[HSE06+D3(BJ)] rhombohedral GeSn2S3Se3 (space group No. 146) (remark: doubtful): hole mass (harmonic mean over directions) = 0.521 m_e
[TM] BaNi3Cu2 (space group P6/mmm): density of states within about 0.2 eV of the Fermi level = 0.843 states/eV per atom
[DD-RSH-CAM] Rb2CdO2 (space group I4/mmm): calculated smallest direct gap = 4.715 eV
[PBEsol on HSE06 bands+SOC] half-Heusler PtTiGe (space group No. 216) (remark: doubtful: the result may have an error that comes from the set-up or the analysis): hole mobility at 300 K (mean over directions) = 86.80 cm²/(V s)
[GGA-PBEsol] Cd2Mg3ZnS2Se4 (space group P1): longitudinal speed of sound in a polycrystal = 4.345 km/s, transverse speed of sound in a polycrystal = 2.063 km/s, elastic Debye temperature = 236.6 K
[rVV10] Pb2CdI6 (space group P-31m), -0.75% biaxial strain in the (0001) plane: energy relative to the unstrained cell = 0.454 meV/atom, mean in-plane stress, positive in tension = -0.239 GPa
[MS1] rhombohedral Ca2CN2O (space group No. 166): hole mass (harmonic mean over directions) = 1.117 m_e
[HSE06 hybrid DFT] hexagonal Zn3Rh2La (space group No. 191), +2% uniaxial strain along [1-100], other dimensions held: calculated band gap = 0.00 eV
[MS-B86bl] CdCu2ZnO4 (space group P-42m): volume = 12.0 Å³/atom
[TASK] rhombohedral BiNa2AgBr6 (space group No. 146): calculated band gap = 3.24 eV
[r2SCAN-L] Ba2HfS2Te2 (space group I4/mmm): hole mass (harmonic mean over directions) = 0.376 m_e
[N12-SX] hexagonal Zn4PtHf (space group No. 191): density of states within about 0.2 eV of the Fermi level = 0.202 states/eV per atom
[r2SCAN meta-GGA] trigonal HgZn2Mg3S6 (space group No. 156) (remark: without LO-TO splitting): top optical phonon = 412 cm-1
[MACE-MPA-0 (machine-learned potential)] rhombohedral Ga2O3 (space group No. 160), -1% biaxial strain in the (0001) plane: energy relative to the unstrained cell = 2.938 meV/atom, mean in-plane stress, positive in tension = -4.528 GPa
[r2SCAN meta-GGA] orthorhombic Co2WTa3 (space group No. 42), -1.5% biaxial strain in the (001) plane: density of states within about 0.2 eV of the Fermi level = 0.803 states/eV per atom, energy relative to the unstrained cell = 7.229 meV/atom, mean in-plane stress, positive in tension = -5.319 GPa
[DFT-LDA] rock-salt NaBr, +1% uniaxial strain along [110]: calculated smallest direct gap = 4.013 eV; vs measured: unstrained NaBr (NaCl structure, Fm-3m): band gap 7.5 eV (approximate value)
[DFT-LDA] trigonal MoHf3Se5Te3 (space group No. 156) (remark: doubtful: it includes the strain energy of another functional's geometry): energy of formation = -0.89 eV/atom
[MACE-MPA-0 (machine-learned potential)] tetragonal ReFeNb10 (space group No. 139): lowest optical phonon at the zone centre (negative if imaginary) = 73.53 cm⁻¹
[GGA-PBEsol] elpasolite-type NaK2GaF6 (space group Fm-3m): highest zone-centre vibration of the computed cell = 540.1 cm⁻¹
[r2SCAN meta-GGA] cubic Ga4InMgS8 (space group No. 216): density = 3.990 g/cm³, mean distance to the nearest neighbour = 2.453 Å, lattice constant a = 10.39 Å, mean distance from the S site to its 4 nearest neighbours = 2.480 Å
[SevenNet-l3i5 (machine-learned potential)] triclinic VNbFeO6 (space group No. 1) (remark: doubtful: it relaxed to a cell whose proportions differ from the given one's by over 8%): lowest optical phonon at the zone centre (negative if imaginary) = 98.88 cm⁻¹
[DFT-LDA] tetragonal BSi2As (space group No. 122), at 4.5 GPa: volume = 15.3 Å³/atom
[DFT-LDA] cubic IrSrNaH6 (space group No. 216): volume = 10.9 Å³/atom
[OFR2] rhombohedral ZnCd4Se5 (space group No. 166) (remark: doubtful: it includes the strain energy of another functional's geometry): energy of formation = -0.55 eV/atom
[GGA-PBEsol] AgCuHgSnTe4 (space group I-4): bulk modulus = 48 GPa
[GGA-PBEsol] rhombohedral ZnMg3Si2O8 (space group No. 166): static permittivity = 9.1
[GGA-PBEsol] tetragonal Mn2BaSb2 (space group No. 139), +3% uniaxial strain along [100], other dimensions held (remark: not the ground state): net moment = 1.45 μB/atom
[GGA-PBEsol] tetragonal Ag2SrSi2 (space group No. 139), on the lattice of SrAg2Zn2: phonon-limited resistivity at 300 K = 13.8 μΩ cm
[GGA-PBEsol] ScNi4Cu (space group F-43m), at 4 GPa: density of states within about 0.2 eV of the Fermi level = 1.015 states/eV per atom
[r2SCAN meta-GGA] tetragonal TaScCa2O6 (space group No. 87): static permittivity = 89.7
[HSE06 hybrid DFT] orthorhombic Ga2Ir (space group No. 71), on the lattice of IrAl2: density of states within about 0.2 eV of the Fermi level = 0.132 states/eV per atom
[r2SCAN meta-GGA] Mn3Ga2Al (space group Cmmm): volume = 13.5 Å³/atom